Computed values

Q: What does r2SCAN meta-GGA give for a (100) slab of LaRuCoB₂ [I4̄m2, tetragonal] (7.5 Å slab)?
A: The density of states within about 0.2 eV of the Fermi level is 0.486 states/eV per atom.

Task: estimate the EAM (force field) result for Au5Al [P-62m].
Answer: lowest optical phonon at the zone centre (negative if imaginary) 48.32 cm⁻¹